Simulation summary

Crystal, Symmetry, System, Theory, Result
HfTeO5, C2/c, at 300 K, r²SCAN, "median vg (heat carriers, lowest-κ direction) 2.3 km/s; median lifetime of the phonons responsible for heat conduction along the hardest heat-flow direction 9.3 ps"
InSiP3, Pnma, at 600 K, r²SCAN, median vg of heat-carrying phonons along the κ_max direction 3.1 km/s; median τ of heat-carrying phonons along the κ_max direction 1.8 ps
SrB2S4, "Cccm, #66", temperature: 300 K, r²SCAN, "median vg (heat carriers, lowest-κ direction) 2.2 km/s; median lifetime of the phonons responsible for heat conduction along the hardest heat-flow direction 16 ps"
Cu2CoO3, Pmmn, at 300 K, r2SCAN+U, "median vg (heat carriers, lowest-κ direction) 1.7 km/s; median lifetime of the phonons responsible for heat conduction along the hardest heat-flow direction 29 ps"
ScP2S6, "R3, #146", temperature: 300 K, r2SCAN+rVV10, "median vg (heat carriers, lowest-κ direction) 1.8 km/s; median lifetime of the phonons responsible for heat conduction along the hardest heat-flow direction 20 ps"
MgMnTeO6, "P-31c, #163", temperature: 600 K, r2SCAN+U, "median vg (heat carriers, lowest-κ direction) 2.3 km/s; median lifetime of the phonons responsible for heat conduction along the hardest heat-flow direction 5.9 ps"
Cs2V4O9, "P4_2/m, #84", temperature: 600 K, r2SCAN+U, "median vg (heat carriers, lowest-κ direction) 1.3 km/s; median lifetime of the phonons responsible for heat conduction along the hardest heat-flow direction 3.1 ps"
Mg2In2SeS4, "P-3m1, #164", temperature: 300 K, r2SCAN+rVV10, "median vg (heat carriers, lowest-κ direction) 1.8 km/s; median lifetime of the phonons responsible for heat conduction along the hardest heat-flow direction 84 ps"
La2Mn2O3Se2, "I4/mmm, #139", temperature: 300 K, r²SCAN, "median vg (heat carriers, lowest-κ direction) 1.4 km/s; median lifetime of the phonons responsible for heat conduction along the hardest heat-flow direction 6.8 ps"
LaGaOS2, "Pca2_1, #29", temperature: 300 K, r²SCAN, median vg of heat-carrying phonons along the κ_max direction 1.9 km/s; median τ of heat-carrying phonons along the κ_max direction 13 ps
olivine-type Mg2SiSe4, -, temperature: 300 K, r²SCAN, median vg of heat-carrying phonons along the κ_max direction 1.8 km/s; median τ of heat-carrying phonons along the κ_max direction 12 ps
Ba2IrO5, "Pnma, #62", temperature: 300 K, r²SCAN, median vg of heat-carrying phonons along the κ_max direction 1.7 km/s; median τ of heat-carrying phonons along the κ_max direction 4.6 ps
La2PtO4, Cmce, at 600 K, r²SCAN, "median vg (heat carriers, lowest-κ direction) 2.3 km/s; median lifetime of the phonons responsible for heat conduction along the hardest heat-flow direction 3.8 ps"
Na2Pd3O4, Immm, at 600 K, r²SCAN, median vg of heat-carrying phonons along the κ_max direction 2.4 km/s; median τ of heat-carrying phonons along the κ_max direction 4.8 ps
KPtIO6, "P312, #149", temperature: 300 K, r²SCAN, median vg of heat-carrying phonons along the κ_max direction 2.4 km/s; median τ of heat-carrying phonons along the κ_max direction 14 ps
Tl2MnGeTe4, "I-42m, #121", temperature: 300 K, r2SCAN+rVV10, "median vg (heat carriers, lowest-κ direction) 0.82 km/s; median lifetime of the phonons responsible for heat conduction along the hardest heat-flow direction 11 ps"
Au2SeS, "Cm, #8", temperature: 600 K, r2SCAN+rVV10, median vg of heat-carrying phonons along the κ_max direction 1.5 km/s; median τ of heat-carrying phonons along the κ_max direction 11 ps
SrSiN2, "P2_1/c, #14", temperature: 600 K, r²SCAN, median vg of heat-carrying phonons along the κ_max direction 2.5 km/s; median τ of heat-carrying phonons along the κ_max direction 0.52 ps
MnSiO3, "Pbcn, #60", temperature: 300 K, r2SCAN+U, median vg of heat-carrying phonons along the κ_max direction 2.4 km/s; median τ of heat-carrying phonons along the κ_max direction 0.89 ps
β-MoTe2, -, temperature: 300 K, r2SCAN+rVV10, "median vg (heat carriers, lowest-κ direction) 1.3 km/s; median lifetime of the phonons responsible for heat conduction along the hardest heat-flow direction 67 ps"
AcSI, "R-3m, #166", temperature: 600 K, r2SCAN+rVV10, median vg of heat-carrying phonons along the κ_max direction 1.2 km/s; median τ of heat-carrying phonons along the κ_max direction 9.9 ps
RhSbS4, "C2/m, #12", temperature: 600 K, r2SCAN+rVV10, "median vg (heat carriers, lowest-κ direction) 1.6 km/s; median lifetime of the phonons responsible for heat conduction along the hardest heat-flow direction 43 ps"
SrY2S4, "Pnma, #62", temperature: 300 K, r²SCAN, median vg of heat-carrying phonons along the κ_max direction 2.0 km/s; median τ of heat-carrying phonons along the κ_max direction 5.3 ps
Sr2ScAlO5, "Cmc2_1, #36", temperature: 600 K, r²SCAN, "median vg (heat carriers, lowest-κ direction) 2.3 km/s; median lifetime of the phonons responsible for heat conduction along the hardest heat-flow direction 4.4 ps"